According to r2SCAN, tetragonal spinel LiZnNbO4 [P4322, #95] has a modulus of the zinc nuclear quadrupole coupling e²Qq/h of 2.51 MHz, a highest NQR transition frequency for Zn of 0.728 MHz, a main component V_zz of the EFG tensor at Nb of -3.10 ×10²¹ V/m², a Nb-site field-gradient asymmetry parameter of 0.79, a modulus of the niobium nuclear quadrupole coupling e²Qq/h of 24.0 MHz and a highest NQR transition frequency for Nb of 3.79 MHz. According to r2SCAN+rVV10, Ba5PdP [P21/m, #11] has a closest Ba–Pd contact distance of 3.08 Å and a closest Ba–P contact distance of 3.12 Å. According to r2SCAN+U shifted to the HSE06 gap, MnFeGaO4 [Imma, #74] has a refractive index n_a at 589 nm of 2.28, a refractive index for 589 nm light polarised parallel to the b-axis of 2.25 and a real part of the refractive index for E ∥ c at 589 nm of 2.23. At the r2SCAN level, Hf2Pd9Ag [P4/mmm] shows an unscreened Drude plasma frequency ħω_p of 4.01 eV, a lowest bare plasma energy over all polarisations of 2.35 eV, a ħω of the lowest plasmon of 9.23 eV, a solar absorptance of an opaque sample of 44 %, a daylight transmission at 10 nm thickness of 11 % and a hyperbolic bandwidth of 0.00 eV.